When LaGaGeO5 in Pbam is calculated with DFT-HSE06, the calculated band gap is 4.54 eV.
When ScAl2N3 (scandium aluminum nitride) in Cmc2_1 is calculated with DFT-r2SCAN, the calculated band gap is 3.33 eV.